First-principles data

GaAlP2 in P-4m2 by DFT-PBE => Hill-averaged shear modulus G$_H$ 48.87 GPa, E$_{VRH}$ 121.8 GPa, C11 153.8 GPa, C12 28.67 GPa, C13 56.98 GPa, C33 125.1 GPa
wurtzite InAs in P63mc, (10-10) surface, 14.9 Å film by DFT-PBEsol => electron affinity (EA) 4.45 eV [measured: InAs (zinc blende, F-43m): electron affinity = 5.06 eV (single crystal)]
ferroelectric orthorhombic zirconium oxide(100) surface, 10.6 Å film by DFT-r2SCAN => electron affinity (EA) 3.23 eV [measured: ZrO2 (phase not stated): electron affinity = 2.5 eV]
MoWSe4 in P-3m1 by PBE+D3(BJ) => a-axis lattice constant 3.279 angstrom, unit-cell edge length c 25.51 angstrom
Cu$_3$ZnO$_4$ in Pmmm, no. 47 by DFT (LDA) => density of states within about 0.4 eV of the Fermi energy 0.653 states/eV per atom
Sr$_3$GaN$_3$ in P6$_3$/m, no. 176 by HSE06@PBE => calculated minimum direct band gap 1.631 eV
Co$_2$NiSi$_6$(10$\bar{1}$0) surface in P$\bar{3}$m1, no. 164, 13.0 Å film by DFT (LDA) => work function φ 4.94 eV
C$_3$Si in P$\bar{4}$m2, no. 115, neutral V$_{C}$ (next to 2 C and 2 Si), under +1% of biaxial strain in the (001) plane, 32-atom cell by PBE+D3 (remark: doubtful: the moment doesn't fit the electron count, so bands are partly filled on this k-mesh) => total magnetic moment per cell 1.875 μ_B, largest atomic spin magnetic moment 0.571 μ_B
Au$_2$CuSn$_3$ in P$\bar{3}$1m, no. 162 by WC => enthalpy of formation -0.16 eV atom⁻¹
HfZr(11$\bar{2}$0) surface in P$\bar{6}$m2, no. 187, 12.9 Å film by r²SCAN+rVV10 (remark: doubtful: it includes the strain energy of another functional's geometry) => surface energy σ 2.06 J m-2
Hf2Ti2NbN5 in Imm2 by DFT-PBE (remark: doubtful: it includes the strain energy of another functional's geometry) => enthalpy of formation -1.56 eV atom⁻¹
RhCo$_2$(10$\bar{1}$0) surface in P$\bar{3}$m1, no. 164, 9.0 Å film by DFT-PBE => work function φ 4.62 eV
β-bismuth(I) iodide, neutral V$_{I}$ (site 1 of 2), 24-atom cell, Bi-rich by MACE-MPA-0+D3(BJ) (machine-learned potential) => E$_f$ 1.02 eV
CuIn$_4$(110) surface in Ccce, no. 68, 5.5 Å film by r²SCAN+rVV10 => work function φ 4.26 eV
Al2PAs in R3m, neutral Al vacancy (next to 4 P), 32-atom cell, from the pure elements by PET-OMat-S (machine-learned potential) (remark: doubtful: the cell, or its vacuum, may be too small for this result) => E$_f$ 3.67 eV
Ta$_2$Nb$_2$Mo$_2$C$_3$ in C2/m, no. 12 by DFT-PBEsol => density of states within about 0.2 eV of the Fermi energy 0.369 states/eV per atom